{"formula": "one Ir atom on suspended graphene with a hexa-vacancy comprising one hexagonal ring", "case": "in its adsorbed configuration", "xc": "r2SCAN+rVV10", "remark": "the spin state depends on the k-mesh", "m_Hirshfeld(Ir) [μ_B]": 0.41, "total magnetic moment [μ_B]": 1}